## Mg2Rh3Si in Cmmm, (010) surface, 6.3 Å film
PET-OMAD-S (machine-learned potential) results
surface energy: 1.85 J m⁻²

## tetragonal RhCu₃(100) surface in I4/mmm, 7.3 Å thick film
vdW-DF3-opt1 results
remark: doubtful: it includes the strain energy of another functional's geometry
surface energy: 2.10 J m⁻²